- CoF2 [P42/mnm]: RPBE//rev-vdW-DF2 (remark: not checked against measurements; open d shells are described poorly without a U) Gibbs free energy of formation at 200 °C from solid Co and F$_2$ gas at 1 bar (harmonic approximation) -1.422 eV/atom, Gibbs free energy of formation at 300 °C from solid Co and F$_2$ gas at 1 bar (harmonic approximation) -1.371 eV/atom, Gibbs free energy of formation at 400 °C from solid Co and F$_2$ gas at 1 bar (harmonic approximation) -1.321 eV/atom
- Ti$_3$O [P$\bar{3}$1c]: optB88-vdW//rev-vdW-DF2 (remark: not checked against measurements) Gibbs free energy of formation at 200 °C from solid Ti and O$_2$ gas at 1 bar (harmonic approximation) -1.385 eV/atom, Gibbs free energy of formation at 300 °C from solid Ti and O$_2$ gas at 1 bar (harmonic approximation) -1.357 eV/atom, Gibbs free energy of formation at 400 °C from solid Ti and O$_2$ gas at 1 bar (harmonic approximation) -1.329 eV/atom
- ZnI$_2$ [I4$_1$/acd]: r2SCAN+rVV10//rev-vdW-DF2 (remark: not checked against measurements) Gibbs free energy of formation at 200 °C from solid Zn and I2 gas at 1 bar (harmonic approximation) -0.680 eV/atom, Gibbs free energy of formation at 300 °C from solid Zn and I2 gas at 1 bar (harmonic approximation) -0.629 eV/atom, Gibbs free energy of formation at 400 °C from solid Zn and I2 gas at 1 bar (harmonic approximation) -0.579 eV/atom
- tetragonal AlPt$_3$ [P4/mbm]: rev-vdW-DF2 (remark: not checked against measurements) Δ$_f$G at T = 200 °C within the harmonic approximation -0.689 eV/atom, Δ$_f$G at T = 300 °C within the harmonic approximation -0.688 eV/atom, Δ$_f$G at T = 400 °C within the harmonic approximation -0.686 eV/atom
- B20 CoSi [P213]: RPBE//rev-vdW-DF2 (remark: not checked against measurements) Δ$_f$G at T = 200 °C within the harmonic approximation -0.541 eV/atom, Δ$_f$G at T = 300 °C within the harmonic approximation -0.539 eV/atom, Δ$_f$G at T = 400 °C within the harmonic approximation -0.537 eV/atom
- IrF$_6$ [Pnma]: rev-vdW-DF2 (remark: not checked against measurements; open d shells are described poorly without a U) Gibbs free energy of formation at 200 °C from solid Ir and F$_2$ gas at 1 bar (harmonic approximation) -1.195 eV/atom, Gibbs free energy of formation at 300 °C from solid Ir and F$_2$ gas at 1 bar (harmonic approximation) -1.132 eV/atom, Gibbs free energy of formation at 400 °C from solid Ir and F$_2$ gas at 1 bar (harmonic approximation) -1.070 eV/atom
- Nb$_4$N$_5$ [I4/m]: optB88-vdW//rev-vdW-DF2 (remark: not checked against measurements) Gibbs free energy of formation at 200 °C from solid Nb and N$_2$ gas at 1 bar (harmonic approximation) -0.983 eV/atom, Gibbs free energy of formation at 300 °C from solid Nb and N$_2$ gas at 1 bar (harmonic approximation) -0.931 eV/atom, Gibbs free energy of formation at 400 °C from solid Nb and N$_2$ gas at 1 bar (harmonic approximation) -0.880 eV/atom
- γ-brass Zn$_{11}$Co$_2$: optB88-vdW//rev-vdW-DF2 (remark: not checked against measurements) Δ$_f$G at T = 200 °C within the harmonic approximation -0.060 eV/atom, Δ$_f$G at T = 300 °C within the harmonic approximation -0.056 eV/atom, Δ$_f$G at T = 400 °C within the harmonic approximation -0.052 eV/atom